DFT results

monoclinic Al2AsP [Cm] by PBEsol => unit-cell parameter a 6.826 Å, lattice parameter b 3.941 Å, c lattice constant 6.829 Å, volumetric mass density 3.065 g/cm3, avg. NN distance r_NN 2.393 Å, mean separation ⟨d⟩ between phosphorus and its 4 closest neighbors 2.390 Å
MnFeNi [I4mm], (100) surface, 3.6 Å film by WC => magnetization M 2.29 μB per atom
trigonal InGaAlP3 [P3m1], neutral vacant Ga site (VGa) (site 1 of 2), 36-atom host supercell by PBE (remark: doubtful: the moment doesn't fit the electron count, so bands are partly filled on this k-mesh) => total spin magnetic moment of the cell 1.232 μB, largest local spin magnetic moment μ_spin 0.168 μB
In3GaN4 [P-43m] by PBE (remark: doubtful: it includes the strain energy of another functional's geometry) => mixing enthalpy with respect to F-43m InN and F-43m GaN 25.06 meV per atom
InAl2P3 [Imm2], (010) surface, 17.8 Å film by PBEsol => surface energy 0.99 J m⁻²
trigonal HfTe2 [P-3m1], atomically thin sheet, 5L by LDA => work function φ 5.03 eV
Mo, (001) thin film, film thickness ~8 Å by PBEsol => work function φ 4.07 eV
(010) monoclinic TiMoAl6 surface [C2/m], thickness t = 5.7 Å by LDA => work function φ 4.53 eV
CsCl-type SiRu [Pm-3m], V substituting for Si, 1 in 16 by PBE (remark: doubtful) => substitution energy E_sub 0.77 eV
trigonal SnSi5C6 [P31m], neutral antisite C on the Si sublattice (CSi) (site 2 of 2), pure-element reservoirs, 36-atom supercell by PBE (remark: doubtful: it includes the strain energy of another functional's geometry) => defect formation energy 3.01 eV
(001) monoclinic Ni2GeSi surface [P2_1/m], thickness t = 11.5 Å by PBE => work function φ 4.44 eV
AlN [Fm-3m], (110) surface, 8.6 Å film by HSEsol => calculated band gap 2.19 eV; vs measured: bulk AlN (wurtzite, P63mc): band gap = 6.23 eV (direct)